Simulation summary

formula & symmetry & system & method & remark & result \\
\hline
gaseous IrCl(CO)3 & - & name: tricarbonylchloroiridium & binary-encounter-Bethe (BEB) theory on Hartree-Fock orbitals with an ωB97M-V threshold & not checked against measurements; Hartree-Fock's electronic state may differ from DFT's & 70 eV total electron ionisation (EI) cross-section 15.6 Å²; 100 eV total electron ionisation (EI) cross-section 15.7 Å²; 200 eV total electron ionisation (EI) cross-section 13.1 Å²; 500 eV total electron ionisation (EI) cross-section 8.04 Å²; 1000 eV total electron ionisation (EI) cross-section 4.97 Å² \\
GaAs(110) with coadsorbed OH and H, one on each first-layer Ga and As atom, respectively & - & Hf atom (in Cl3Hf; bonded to 3 Cl, and to 2 O of the surface) of the adsorbed product of the step O-H* + HfCl4 → O-HfCl3* + HCl, adsorption density 0.74 nm⁻² & r²SCAN on r²SCAN+rVV10 geometries & the surface is metastable, as it has a lower form; the product may have lower forms & ground-state Bader charge of Hf 2.45 e; Bader charge on Hf in the core-hole state, including the charge of the hole 2.50 e; ΔN_Bader of the adsorbate (core-hole state minus ground state, overestimates charge transfer) 0.38 \\
alpha-quartz SiO2 & P3221 & B on Si's site next to C on O's site, charge +1, C1 symmetry & RPBE at r²SCAN's lattice & - & average B–O bond length over 2 bonds to the defect B 1.349 Å; carbon–oxygen bond distance in the defect center 1.286 Å \\
InGaZnO4 quenched into the amorphous state at 270 K ps⁻¹ & - & Ga atom (neighbours O at 1.85, 1.86 and 1.87 Å; H at 1.57 Å; nearest metal Zn at 2.63 Å; 1.57 Å from the defect) at interstitial H (charge -1; as H on metal; nearest metals Ga at 1.6 Å, Ga at 2.0 Å, In at 2.6 Å, Zn at 3.5 Å and Zn at 3.5 Å) & LAK on r²SCAN geometries & such values missed their lab check; a learned potential made the glass; usually not the lowest form at this charge & gallium-71 quadrupolar coupling C_Q -15.2 MHz; electric field gradient asymmetry parameter 0.19 \\
gas-phase reaction Cu(nacnac)(CNMe) → Cu(nacnac) + CNMe & - & CNMe: methyl isocyanide, nacnac: N,N'-dimethyl-2,4-pentanediiminato & a collision-limit estimate on r²SCAN-D4//PBE0-D3(BJ) & not checked against measurements & log10 of the upper-bound first-order rate constant (s⁻¹) in the high-pressure limit at 200 °C -2.6; log10 of the upper-bound first-order rate constant (s⁻¹) in the high-pressure limit at 300 °C 0.9; log10 of the upper-bound first-order rate constant (s⁻¹) in the high-pressure limit at 400 °C 3.3 \\
rutile-type TiO2 & - & (111)-oriented film, pseudomorphic on MoO2, C2/c symmetry, axes of the ideal rutile cell with a ≤ b & r²SCAN+rVV10 & not checked against measurements & cell parameter a 4.721 Å; unit cell parameter b 4.721 Å; c-axis length 2.928 Å; formula-unit volume 32.57 Å^3; max(abs(α − 90°), abs(β − 90°), abs(γ − 90°)) 3.1 ° \\
(10-10) surface of AlN with one NH2 group bonded to each outermost aluminum and one hydrogen atom to each outermost nitrogen & - & band of the Si-N stretch of NH bonded to Al and Si (mixed with the skeletal bend at Si bonded to three C and N; bend of NH bonded to three Al; one mode per cell) at the reacting site after the step N-H* + SiMe3(NMe2) → N-SiMe3* + HNMe2, simulation cell of 0.9 nm² & rev-vdW-DF2 & the product may have lower forms & mean bond distance of the stretching bonds 1.750 Å \\
the gas-phase dissociative ionization e⁻ + S(OMe)2 → S(OMe) + OCH3⁺ (rearranged) + 2 e⁻ & - & - & ωB97M-V//ωB97X-D3(BJ) & not checked against measurements & thermodynamic threshold (T = 0 K) 9.88 eV \\
O vacancy near the SiO2/GaN interface, polar faces of GaN & - & 4.8 Å from the N-face GaN (000-1) interface (interface 2) into the amorphous SiO2, bonded to 2 Si, E_F at the GaN VBM, O2-molecule reservoir & HSE06 & one site in one model; not checked against measurements & formation energy of the defect with charge q = +1 4.43 eV; formation energy of the defect with charge q = 0 5.37 eV \\
bare Ru(0001) & - & F atom (in F4W; bonded to W; one of 2 alike) of the adsorbed product of the step WF5* → WF4* + F* (earlier: WF6 dissociates at its bond to F), coverage 0.99 per nm² & PBEsol ΔSCF on r²SCAN+rVV10 geometries & its lab check passed, but had no case like this; the product may have lower forms & fluorine 1s electron binding energy below the Fermi level after calibration against a single experimental peak 684.69 eV \\
one W adatom on free-standing graphene containing a V3 triple vacancy & - & adsorbed state, 69-atom supercell of the sheet & r²SCAN+rVV10 & - & work function of the atom-bearing side 4.82 eV \\
SiI2OH adsorbed on Si-terminated t-WSi2(112) & - & - & rev-vdW-DF2 & some starts fell apart, so it may be short-lived & shortest Si–W bond length between adsorbate and surface 2.47 Å; d_min(Si_ads-Si_surf) 2.79 Å; shortest I–Si bond length between adsorbate and surface 2.68 Å; O–H bond length in the adsorbate 0.98 Å; O–Si bond length in the adsorbate 1.65 Å; largest Si-I bond length inside the adsorbate 2.77 Å \\
unsupported (110) nanosheet comprising 8 cationic layers of m-Hf0.5Zr0.5O2 (P21/c) & - & Hf/Zr alternating plane by plane, lateral cell relaxed, areas of the unrelaxed cut, unpassivated & one-shot HSE06 on r²SCAN+rVV10 orbitals and geometries & this method missed its lab check; the k-mesh can miss a band edge & mean bulk-based ionization potential (IP) of the top and bottom surfaces 6.93 eV \\
the reaction H2* → 2 H* on Si-terminated TaSi2(10-12) & - & - & rev-vdW-DF2 & not checked against measurements & Δ_rE for separately adsorbed species -0.66 eV \\
gaseous PtO2⁻ & - & doublet, anion of: platinum dioxide & ωB97X-D3(BJ) & - & harmonic normal-mode frequency no. 1 of 3 counted from the lowest 63 cm⁻¹; harmonic normal-mode frequency no. 2 of 3 counted from the lowest 927 cm⁻¹; harmonic normal-mode frequency no. 3 of 3 counted from the lowest 938 cm⁻¹ \\
polar o-HfO2 with 6.25% of the cations replaced by Ti & - & epitaxially strained to the (001) plane of the polar phase at -1% biaxial strain, in its own lowest-energy orientation, single Hf30Ti2O64 SQS & r²SCAN & not checked against measurements & energy relative to the polar orthorhombic Pca2_1 film 0.0 meV per formula unit \\
gaseous tris(dimethylamido)aluminium dimer ([Al(NMe2)3]2) & - & C atom (bonded to 3 H and N; C-N 1.48 Å; one of 4 alike), isolated gas-phase molecule & r²SCAN on r²SCAN+rVV10 geometries & - & ground-state Bader charge of C 0.28 e; Bader charge on C in the core-hole state, including the charge of the hole -0.78 e; highest minus lowest initial-state C 1s core-level shift (CLS) among like atoms 0.13 eV \\
F-decorated O vacancy close to the interface of Si4O5N2 on Si(001) & - & z = 0.3 Å into amorphous Si4O5N2, with z = 0 at interface 1 & HSE06 & one site in one model; its depth differs with its charge; this method missed its lab check & ε(+1/0) − E_VBM, Si 0.45 eV \\
rhombohedral LiNbO3 & R3c & As at an interstitial site & r²SCAN with HSE06 band edges & a lower state may be missing; an unsure finite-size correction; the host's gap is unsure; the guest may have taken a host atom's site & (3+/5+) defect level above the top of the valence band 3.08 eV; (3+/5+) defect level below the bottom of the conduction band 1.95 eV \\
*AlH3Cl → *AlH2Cl + *H on Al3Ti(110) (Al-terminated) & - & - & harmonic transition-state theory on optB88-vdW//rev-vdW-DF2 & the same calculation in rev-vdW-DF2 missed its lab check on barriers; the saddle is mainly another motion than the bond's breaking & log₁₀ of the forward rate constant k_f (s⁻¹) at 200 °C 10.8; log₁₀ of the forward rate constant k_f (s⁻¹) at 300 °C 11.2; log₁₀ of the forward rate constant k_f (s⁻¹) at 400 °C 11.4; common logarithm of the rate constant of the back reaction in s⁻¹ per site, at 300 °C and unit coverages 10.5 \\
gas-phase electron-impact dissociative ionization e + HfCl2Br2 → HfCl2Br⁺ + Br + 2e & - & - & CCSD(T)//ωB97X-D3(BJ) & not checked against measurements & thermodynamic threshold (T = 0 K) 12.23 eV \\
clean (111) surface of copper & - & reaction Ru(tmm)(CO)3 → Ru(tmm)(CO)2* + CO* (Ru(tmm)(CO)3 = tricarbonyl(trimethylenemethane)ruthenium) at a full inhibitor layer of aniline (bound by aniline → C6H6N* + ½ H2; 5.4 per nm²), surface cell area 1.48 nm², p = 10 Pa & transition-state theory on optB88-vdW//r²SCAN+rVV10 & not checked against measurements; a higher saddle may lie on the way; a surface atom is drawn up, over an unknown barrier; an unconfirmed saddle; the product can fall back, so it assumes a further step that takes 1 s; with estimated vibrations & log10(r_net / s⁻¹) per site at 150 °C, competing reactions neglected -29.5; log10(r_net / s⁻¹) per site at 250 °C, competing reactions neglected -26.4; log10(r_net / s⁻¹) per site at 350 °C, competing reactions neglected -24.3 \\
OH-terminated m-HfO2(-111) (terminal OH: 2.3 nm⁻², bridging OH: 2.3 nm⁻²) & - & surface Hf atom (bonded to 6 O, and to O of the adsorbate; 1.6 Å below the adsorbate-free surface's top heavy atom) beside the adsorbed product of the step O-H* + Hf(MeCp)2Me(OMe) → O-Hf(MeCp)Me(OMe)* + MeCpH, adsorption density 0.76 nm⁻² & PBEsol ΔSCF on r²SCAN+rVV10 geometries & its lab check passed, but had no case like this; the product may have lower forms; less sure for a transition metal in a compound & XPS chemical shift of Hf 4f7/2 from the substrate component 0.14 eV \\
single gas-phase pair of neutral Li and Os atoms & - & lowest electronic state found, head-on collision, vs. center-of-mass energy & scalar-relativistic PBE0 & not checked against measurements & classical turning point at 300 eV 0.535 Å; classical turning point at 1000 eV 0.3516 Å; classical turning point at 3000 eV 0.2206 Å \\
HF-modified α-MoO3(010) (3.1 molecules/nm² adsorbed on the bare surface) & - & removal of one surface atom as H2O(g), cell area 1.29 nm² & rev-vdW-DF2//r²SCAN+rVV10 & not checked against measurements; an upper bound; the slab may be too thin & lowest removal energy found among the sites, with any ligands supplied by the surface 1.09 eV \\
MgIr2 & P63/mmc & r2SCAN structure & PBEsol & - & Sharvin conductance per unit area through the (0001) plane 0.627 ×10¹⁵ S/m²; Sharvin conductance per unit area through the (10-10) plane 0.657 ×10¹⁵ S/m²; Sharvin conductance per unit area through the (11-20) plane 0.664 ×10¹⁵ S/m²; Sharvin conductance per unit area through the (10-11) plane 0.694 ×10¹⁵ S/m² \\
amorphous indium gallium zinc oxide with an atomic ratio of In:Ga:Zn = 2:2:1 & - & O atom (bonded to 1 In, 1 Ga and 1 Zn at 1.82 to 2.08 Å), melt-quench model no. 5, without defects & HSE06 on r²SCAN geometries & such values missed their lab check; a learned potential made the glass & electric quadrupole coupling constant C_Q of the O-17 nucleus 5.18 MHz \\
4H-SiC(0001) with hydrogen surface termination & - & neutral P atom on C's site, simulation cell of area 0.98 nm² & HSE06-D3(BJ)//r²SCAN+rVV10 & r2SCAN+rVV10 missed its lab check; a state is metallic, and so sensitive to the k-mesh; its electronic state is in doubt & segregation energy from the sixth atomic layer to the second atomic layer (negative if favourable) -0.52 eV; segregation energy from the sixth atomic layer to the fourth atomic layer (negative if favourable) -0.07 eV \\
the gas-phase reaction ZrCp2Cl2 + HF → ZrCp2FCl + HCl & - & - & PBE0-D3(BJ) & not checked against measurements; the barrier from the reactants' complex may be much higher & one-step barrier height in enthalpy at 298 K with respect to the free reactants 10.7 kJ/mol; activation entropy at 298 K and 1 bar for a single step, relative to separated reactants -153 J/(mol K) \\
decomposition of adsorbed CHNH to adsorbed CH and adsorbed NH on Hf/N-terminated HfN(100) & - & - & harmonic transition-state theory on RPBE//rev-vdW-DF2 & the program warned about an electronic state; a much lower path may exist & log₁₀ of the forward rate constant k_f (s⁻¹) at 200 °C -9.8; log₁₀ of the forward rate constant k_f (s⁻¹) at 300 °C -5.8; log₁₀ of the forward rate constant k_f (s⁻¹) at 400 °C -3.0; common logarithm of the rate constant of the back reaction in s⁻¹ per site, at 300 °C and unit coverages 2.0 \\
OZn & - & vacancy–Cu complex (Vac_Zn–Cu_Zn), charge 0, spin 3/2, about C1 symmetry, nucleus: O with 1 Cu at 1.82 Å and 2 Zn at 1.95 Å, 1.82 Å from the atom with the most spin & r²SCAN on HSE06 geometries & another electronic state than HSE06's; sensitive to the k-mesh; in a test radical the isotropic part was over 25% off the all-electron value & ¹⁷O hyperfine coupling (A_xx + A_yy + A_zz)/3 -18.1 MHz; anisotropic part b of the ¹⁷O hyperfine interaction (A∥ = a_iso + 2b) -14.0 MHz \\
gas-phase dissociative electron attachment e⁻ + SnMe3(NCO) → SnMe2(NCO) + CH3⁻ & - & - & B2GP-PLYP-D3(BJ)//ωB97X-D3(BJ) & not checked against measurements & thermodynamic threshold (T = 0 K) 2.94 eV \\